Calculated properties

r²SCAN+rVV10 predicts that cadmium phosphorus triselenide (Cd2P2Se6) [P-31c] has a magnetic moment of 0.0 μ_B/atom.

r2SCAN predicts that Na3Li4Cu2Br11 [P-1] has a magnetic moment of 0.0 μ_B/atom.

r2SCAN predicts that VGa [I41/amd] has a magnetic moment of 0.0 μ_B/atom.

r2SCAN predicts that LaMn2GeSi [I4mm] has a magnetic moment of 0.0 μ_B/atom.

r²SCAN+rVV10 predicts that CsMnSb [P63/mmc] has a magnetic moment of 0.0 μ_B/atom.

r2SCAN predicts that Sc3Tl [Pm-3m] has a magnetic moment of 0.5 μ_B/atom.

r²SCAN+rVV10 predicts that CsBiTiS4 [P21] has a magnetic moment of 0.0 μ_B/atom.

HSE06 predicts that Li2CN2 [I4/mmm] has a magnetic moment of 0.0 μ_B/atom.